First-principles data

## LaAlInN<sub>3</sub> (space group #156), on the lattice of YAlInN3
DFT (PBEsol) results
avg. NN distance r<sub>NN</sub>: 2.211 Å
average distance from the La site to its 6 nearest neighbors: 2.428 Å

## α-Sn<sub>2</sub>P<sub>2</sub>O<sub>7</sub>, -1.5% biaxial strain in the (001) plane, other dimensions held
DFT (PBEsol) results
avg. NN distance r<sub>NN</sub>: 1.636 Å
shortest center-to-vertex distance in the O coordination polyhedron: 1.519 Å
longest center-to-vertex distance in the O coordination polyhedron: 1.589 Å